DFT results

Formula	Symmetry	Case	Theory	Average electron effective mass [m₀]
ZrSnS3Te	P21	4 + 4 superlattice	DFT (PBEsol)	0.95